Crystal & Symmetry & Theory & Remark & Bulk modulus [GPa] \\
\hline
N$_{5}$Nb$_{2}$RuZr$_{2}$ & R3m & PET-OMAD-S (machine-learned potential) & - & 258 \\
Ag$_{3}$InO$_{2}$ & R-3m & SevenNet-0 (machine-learned potential) & doubtful: it relaxed to a cell whose proportions differ from the given one's by over 8% & 55 \\
ordered Ge$_{0.5}$Si$_{0.5}$O$_{2}$ & F-43m & PBEsol & - & 132 \\
O$_{6}$Sc$_{2}$Zn$_{3}$ & R3m & SevenNet-l3i5 (machine-learned potential) & - & 141 \\